interstitial H near the interfaces of Hf0.5Zr0.5O2 over SiO2 on Si(001), interface 2, first SiO2/Hf0.5Zr0.5O2 contact, site 0.7 Å inside a-SiO2, coordinated by 1 O at q = +1, by 1 Hf at q = -1
functional: r²SCAN
remark: one site in one model; one charge is only metastable; the H stays a proton, with its electrons on the stack's own atoms; the same calculation in HSE06 missed its lab check
Fermi energy relative to the Si VBM at which charge states +1 and 0 are equally stable: 2.21 eV